## O5 Ti1 W1 in I4mm, at 16 GPa
r2SCAN results
cell volume per atom: 15.3 A^3/atom

## O8 Si1 Zr3 in Pmm2
LDA results
cell volume per atom: 10.4 A^3/atom